First-principles data

tetragonal SnRb2Te5 (space group I4/mcm, tetragonal) was studied in r2SCAN+rVV10, where its shear modulus equals 12 GPa and its Young's modulus E equals 30 GPa.
Within HSE06, Na2UW2O10 (space group P-1) is found to have a calculated band-gap energy of 4.1 eV.
Within r2SCAN, the (001) surface of PrCoGe (space group P4/nmm) is found to have a ΔE_H2O* (r2SCAN) of -0.65 eV, a ΔE_NH3* (r2SCAN) of -0.60 eV and a r²SCAN relative adsorption energy ΔΔE_ads(H2O − NH3) of -0.047 eV.
Ag2PbHgTeSe3 (space group Cm) was studied in r2SCAN+rVV10, where its shear modulus equals 10 GPa and its Young's modulus E equals 28 GPa.
B20 ruthenium monosilicide(100) was studied in r2SCAN (remark: about 0.7 eV more on a face of like energy), where its ionization potential (semilocal DFT) equals 4.70 eV and its electron affinity at the semilocal level equals 4.41 eV.
Within r2SCAN, orthorhombic IrV2B2 (space group Pnnm, orthorhombic) is found to have a formation energy per atom of -0.8 eV per atom.
Within r2SCAN, rhombohedral Al53GaN54 (space group R3, rhombohedral) is found to have a calculated band-gap energy of 4.8 eV.
Within r2SCAN, cubic ordered ZnTe0.75Se0.25 (space group P-43m, cubic) is found to have a B_0 of 53 GPa.